According to HSE, the (101) facet of GaKPo2 (I4/mcm) (8.2 Å film) has an electron affinity of 3.19 eV.
According to r²SCAN, Ni8TiZr3 (Immm) has a volume of 13.7 Å³ per atom.
At the HSE level, the (010) facet of BrLiO2Po (P21/m) (8.2 Å film) shows an ionization potential of 7.15 eV.
At the TASK level, Mo4Ta3 (I4/mmm) shows a density of states within about 0.2 eV of the Fermi level of 0.476 states/eV per atom.
According to HSEsol, the (100) surface of RbNaSe (P4/nmm) (4.8 Å film) has a calculated smallest direct gap of 2.206 eV.
According to r²SCAN, AlGaPSb (Cm) has a volume of 24.5 Å³ per atom.
According to GGA-PBEsol, a neutral H_i center in Al3O7P (R3m) (33-atom cell, from the pure elements) has a defect formation energy of 3.90 eV.
According to PET-OMat-S (machine-learned potential), Cu6Ru6NbIr3 (P3m1) has a volume of 13.7 Å³ per atom.